First-principles data

Sb3TeS (space group P2/c), 2 + 2 superlattice
functional: SCAN+rVV10
density of states within about 0.4 eV of the Fermi level: 0.398 states/eV per atom

CaPdAlGe (space group R3m)
functional: DFT-LDA
density of states within about 0.4 eV of the Fermi level: 0.458 states/eV per atom

IrFeRh6 (space group P-6m2, hexagonal), 1 + 1 superlattice
functional: TM
density of states within about 0.4 eV of the Fermi level: 1.179 states/eV per atom
spin polarisation near the Fermi level: 12.81 %
largest spin moment on one atom: 3.144 μB

CrB-type nickel monoboride
functional: DFT-LDA
density of states within about 0.4 eV of the Fermi level: 0.301 states/eV per atom

AgAu6In (space group P-6m2)
functional: GGA-PBEsol
remark: doubtful: the k-mesh, or the interpolation on it, may be too coarse
density of states within about 0.4 eV of the Fermi level: 0.273 states/eV per atom

Co3PtZr2Ge4 (space group P-4m2, tetragonal)
functional: MS0
density of states within about 0.4 eV of the Fermi level: 0.439 states/eV per atom

V4TaZr (space group Pmma, orthorhombic), 2 + 2 superlattice
functional: r²SCAN
remark: doubtful: this method may have relaxed the cell to another structure than the given one
density of states within about 0.4 eV of the Fermi level: 1.496 states/eV per atom
shear modulus (Hill average): 20.75 GPa
Young's modulus (Hill average): 59.77 GPa

TaNiPt (space group Amm2), 1 + 1 superlattice
functional: DFT-LDA
density of states within about 0.4 eV of the Fermi level: 0.488 states/eV per atom

TaZrC2 (space group P-3m1, trigonal), 3 + 3 superlattice
functional: r²SCAN
density of states within about 0.4 eV of the Fermi level: 0.237 states/eV per atom
shear modulus (Hill average): 206.3 GPa
Young's modulus (Hill average): 497.2 GPa
Poisson's ratio (Hill average): 0.205
longitudinal speed of sound in a polycrystal: 7.372 km/s
transverse speed of sound in a polycrystal: 4.491 km/s

CdFe3 (space group Pm-3n, cubic)
functional: r²SCAN
density of states within about 0.4 eV of the Fermi level: 0.794 states/eV per atom
spin polarisation near the Fermi level: -61.38 %
largest spin moment on one atom: 2.922 μB

ordered InSe0.5S0.5 (space group P4/mmm, tetragonal), 3 + 3 superlattice
functional: HSE12s
density of states within about 0.4 eV of the Fermi level: 0.401 states/eV per atom

SnAlPd2 (space group P2_1/c, monoclinic), 2 + 2 superlattice
functional: r²SCAN
density of states within about 0.4 eV of the Fermi level: 0.270 states/eV per atom

MnW2Ti (space group P4/nmm, tetragonal)
functional: GGA-PBEsol
density of states within about 0.4 eV of the Fermi level: 0.605 states/eV per atom

RuTa5 (space group C2/m, monoclinic)
functional: SCAN+rVV10
density of states within about 0.4 eV of the Fermi level: 0.721 states/eV per atom

1T-hafnium ditelluride
functional: r2SCAN+D3(BJ)
density of states within about 0.4 eV of the Fermi level: 0.203 states/eV per atom
shear modulus (Hill average): 20.32 GPa
Young's modulus (Hill average): 48.44 GPa
elastic constant C11: 81.03 GPa
elastic constant C12: 14.75 GPa
elastic constant C13: 8.56 GPa

Cu2Pd3Zn (space group P-3m1, trigonal)
functional: r²SCAN
density of states within about 0.4 eV of the Fermi level: 0.225 states/eV per atom